Ta2Nb3C5 (R-3m), W substituting for Ta, 1 in 8 / r2SCAN / mean density of states in a window of roughly ±0.4 eV centred on E$_F$: 0.337 states/eV per atom
Tc (Fm-3m) / PBE / mean density of states in a window of roughly ±0.4 eV centred on E$_F$: 1.112 states/eV per atom / unscreened plasma energy averaged over polarisation directions: 10.34 eV / orientation-averaged ρλ product: 3.512 10⁻¹⁶ Ω m²